Cd4SSeTe2 (space group Cm) by HSEsol => polycrystalline shear wave velocity 1.701 km s⁻¹, Debye temperature (elastic) 183.4 K
VPtGa (space group P-62m) by GGA-PBEsol => polycrystalline shear wave velocity 2.360 km s⁻¹, Debye temperature (elastic) 326.4 K
V2Al5Zn (space group Cmmm) by r²SCAN => polycrystalline shear wave velocity 4.872 km s⁻¹, Debye temperature (elastic) 657.6 K
YAlHfN2 (space group C2/m) by rVV10 => polycrystalline shear wave velocity 2.995 km s⁻¹, Debye temperature (elastic) 409.2 K
Ge1 O4 Zr1 (space group Cmmm, no. 65) by GGA-PBEsol => polycrystalline shear wave velocity 4.352 km s⁻¹, Debye temperature (elastic) 647.3 K
Br5 Fr4 I1 K2 (space group Cm, no. 8) by GGA-PBEsol => polycrystalline shear wave velocity 1.111 km s⁻¹, Debye temperature (elastic) 103.4 K
Br1 Cl3 S2 Sr4 (space group Cm, no. 8) by GGA-PBEsol => polycrystalline shear wave velocity 1.718 km s⁻¹, Debye temperature (elastic) 182.1 K
Ag1 Au1 Zr2 (space group Cmmm, no. 65) by HSE (remark: doubtful: it relaxed to a cell whose proportions differ from the given one's by over 8%) => polycrystalline shear wave velocity 2.027 km s⁻¹, Debye temperature (elastic) 251.0 K
Cd2 S3 Se1 Zn2 (space group C2, no. 5) by GGA-PBEsol => polycrystalline shear wave velocity 2.206 km s⁻¹, Debye temperature (elastic) 261.1 K
Cd6 S2 Se3 Te1 (space group Cm, no. 8) by Stillinger-Weber (force field) => polycrystalline shear wave velocity 2.375 km s⁻¹, Debye temperature (elastic) 259.8 K
Al3 As2 B3 P4 (space group P3m1, no. 156) by r²SCAN => polycrystalline shear wave velocity 4.718 km s⁻¹, Debye temperature (elastic) 608.3 K
Cd1 Hg1 Se3 Te1 Zn2 (space group Cm, no. 8) by GGA-PBEsol => polycrystalline shear wave velocity 1.760 km s⁻¹, Debye temperature (elastic) 196.9 K